Calculated properties

formula	symmetry	system	theory	result
LaO2	Immm	(010) surface, 13.2 Å film	DFT (PBEsol)	conduction band minimum below the vacuum level 1.7 eV
Fe6CoNi3	P4mm	-	DFT (r2SCAN)	enthalpy of formation 0.0 eV per atom
Ac₂S₂Te	P3̄m1	(112̄0) facet, 7.3 Å thick layer	HISS	ionization potential (IP) 4.7 eV
Ti₆CN₂	P4₂/mnm	substitutional As on the N site, 1/8 substitution	hybrid DFT (HSE06)	energy of substitution 4.5 eV